Computed values

HSE06 run on wurtzite aluminium nitride (space group No. 186), vacancy–Hf defect pair (VAl–HfAl), charge +1, spin 3/2, about Cs symmetry, nucleus: Al with 4 N at 1.87 to 1.88 Å, 1.87 Å from the atom with the most spin, mean of 2 alike (remark: the ground state is unsure; the isotropic part lacks core polarization) finished: principal ²⁷Al hyperfine coupling of smallest magnitude = -8.78 MHz, intermediate-magnitude principal component of A(²⁷Al) = -9.84 MHz, largest-magnitude principal value of the ²⁷Al hyperfine tensor = -10.0 MHz
HSE06 run on alpha-Al2O3 (space group R-3c), Zr on Al's site next to Zr on Al's site, charge +1, spin 1/2, about D3 symmetry, nucleus: Al with 6 O at 1.84 to 1.97 Å, 3.27 Å from the atom with the most spin, mean of 6 alike (remark: the isotropic part lacks core polarization) finished: principal ²⁷Al hyperfine coupling of smallest magnitude = 0.33 MHz, intermediate-magnitude principal component of A(²⁷Al) = 0.48 MHz, largest-magnitude principal value of the ²⁷Al hyperfine tensor = 1.30 MHz